First-principles data

KLaSn₂Se₆ (P4/mmm) | PBEsol | average DOS within approximately ±0.2 eV of the Fermi level 0.298 states/eV per atom
Zr₅C₂N₃ (R-3m), biaxially strained by -2.4% in the (0001) plane | LDA | average DOS within approximately ±0.2 eV of the Fermi level 0.255 states/eV per atom